Calculated properties

According to r²SCAN+SOC, the (100) surface of HfTaSi in P4/nmm (11.3 Å film) has an electronic DOS in a window of about ±0.2 eV centered on the Fermi energy of 0.671 states/eV per atom.

At the HISS level, LaIr<sub>2</sub>GeSi in I4mm shows an electronic DOS in a window of about ±0.2 eV centered on the Fermi energy of 0.224 states/eV per atom.

At the HISS level, the (101) surface of HfTi2Al4 in I4/mmm (4.1 Å film) shows an electronic DOS in a window of about ±0.2 eV centered on the Fermi energy of 0.611 states/eV per atom.

According to r2SCAN meta-GGA, DyAgSb2 in P4/nmm has an electronic DOS in a window of about ±0.2 eV centered on the Fermi energy of 0.892 states/eV per atom, a spin polarisation of the electronic states near the Fermi level of -65.18 % and a maximum local spin moment of 4.799 μB.

At the r2SCAN meta-GGA level, the (10-10) surface plane of Ni<sub>6</sub>Ge<sub>2</sub>Si in P-62m (16.7 Å film) shows an electronic DOS in a window of about ±0.2 eV centered on the Fermi energy of 0.430 states/eV per atom.

According to r2SCAN meta-GGA, the (10-10) surface plane of CuPd<sub>6</sub>AuSn<sub>4</sub> in P-3m1 (7.8 Å film) (remark: doubtful) has an electronic DOS in a window of about ±0.2 eV centered on the Fermi energy of 0.444 states/eV per atom.

At the HISS level, the (100) surface plane of Mg<sub>2</sub>Ag<sub>2</sub>In in P4/mbm (7.5 Å film) (remark: doubtful) shows an electronic DOS in a window of about ±0.2 eV centered on the Fermi energy of 0.352 states/eV per atom.

At the r2SCAN meta-GGA level, the (100) surface plane of SrNi<sub>2</sub>Si<sub>2</sub>N in I4/mmm (9.5 Å film) shows an electronic DOS in a window of about ±0.2 eV centered on the Fermi energy of 0.455 states/eV per atom.

According to r2SCAN meta-GGA, the (001) surface plane of IrInO<sub>4</sub> in P2<sub>1</sub>/c (10.5 Å film) has an electronic DOS in a window of about ±0.2 eV centered on the Fermi energy of 0.394 states/eV per atom.

At the DFT (PBEsol) level, NiAgCu<sub>2</sub>Al<sub>6</sub> in P3m1 shows an electronic DOS in a window of about ±0.2 eV centered on the Fermi energy of 0.277 states/eV per atom, a polycrystalline shear modulus in the Voigt-Reuss-Hill approximation of 55.54 GPa, a Young's modulus E in the Hill approximation of 143.9 GPa, a C<sub>11</sub> of 191.6 GPa, a C<sub>12</sub> of 85.65 GPa and a C<sub>13</sub> of 65.76 GPa.

At the DFT (PBEsol) level, the (10-10) surface plane of MgRh<sub>3</sub>In<sub>2</sub> in P-3m1 (15.5 Å film) shows an electronic DOS in a window of about ±0.2 eV centered on the Fermi energy of 0.406 states/eV per atom.

At the optPBE-vdW level, the (001) surface plane of CaMgAuAl in C2/m (7.6 Å film) shows an electronic DOS in a window of about ±0.2 eV centered on the Fermi energy of 0.574 states/eV per atom.